We ran LAK + Boltzmann transport on fcc Ir(111) with one adsorbed O atom per cell (102 Å² surface cell) (remark: the same calculation in r2SCAN missed its lab check) and found that its diffuseness 1 - p of electron scattering (share of drift momentum lost, 0 if specular) is 0.700, its added resistivity times thickness per surface of a thick film is 4.14 μΩ cm nm, its diffuse-scattering cross-section per defect is 22.7 Å² and its rise in resistivity times thickness over the clean surface's, scaled to one defect per nm² is 1.34 μΩ cm nm. We ran LAK + Boltzmann transport on fcc Cu(110) with one adsorbed Ti atom per cell (108 Å² surface cell) (remark: the same calculation in r2SCAN missed its lab check; a lower electronic state was found but not used) and found that its diffuseness 1 - p of electron scattering (share of drift momentum lost, 0 if specular) is 0.478, its added resistivity times thickness per surface of a thick film (averaged over current directions) is 6.31 μΩ cm nm, its added resistivity times thickness per surface of a thick film (current along [1-10]) is 5.09 μΩ cm nm, its added resistivity times thickness per surface of a thick film (current along [001]) is 7.54 μΩ cm nm, its diffuse-scattering cross-section per defect is 40.0 Å² and its rise in resistivity times thickness over the clean surface's, scaled to one defect per nm² is 5.27 μΩ cm nm. We ran LAK + Boltzmann transport on bcc W(100) with one adsorbed W atom per cell (surface cell area 161 Å²) (remark: the same calculation in r2SCAN missed its lab check; the bare face reconstructs in this cell) and found that its diffuseness 1 - p of electron scattering (share of drift momentum lost, 0 if specular) is 0.677, its added resistivity times thickness per surface of a thick film is 15.53 μΩ cm nm, its diffuse-scattering cross-section per defect is 50.6 Å² and its rise in resistivity times thickness over the clean surface's, scaled to one defect per nm² is 11.60 μΩ cm nm. We ran r²SCAN + Boltzmann transport on pristine, atomically flat Rh(100) surface of fcc Rh (surface cell area 116 Å²) (remark: this method missed its lab check) and found that its diffuseness 1 - p of electron scattering (share of drift momentum lost, 0 if specular) is 0.409, its added resistivity times thickness per surface of a thick film is 2.73 μΩ cm nm, its diffuseness 1 - p of electron scattering (share of drift momentum lost, 0 if specular) (before relaxation) is 0.436 and its added resistivity times thickness per surface of a thick film (if it were fully diffuse) is 6.66 μΩ cm nm.